According to HSE06-D3(BJ)//r²SCAN+rVV10, the reaction BuPO3H2 → O2P(OH)Bu* + H* (by O-H scission, opening one of the surface's Si-Si bonds; BuPO3H2 = butylphosphonic acid) on silicon (100) surface, 2×1 dimer reconstruction, with one hydrogen atom on each dimer atom (1.18 nm² cell) (remark: r2SCAN+rVV10 missed its lab check on barriers; a lower path may exist) has an energy barrier with respect to the adsorbed state of 1.06 eV and an apparent activation energy relative to the separated reactants of 0.26 eV.
At the r²SCAN+rVV10 level, the etch step (*O)SiF3 + H2O(g) → *OH + SiF3(OH)(g) (H2O breaking the last Si-O back bond) on hydroxylated (101) face of α-cristobalite (SiO₂) bearing 4.9 Q³ silanols per nm² (1.63 nm² cell) (remark: this method missed its lab check on barriers) shows a reaction barrier measured from the adsorbed initial state of 1.21 eV, an ETS (relative to separated reactants) of 0.61 eV and an Ea,rev (from adsorbed products) of 0.97 eV.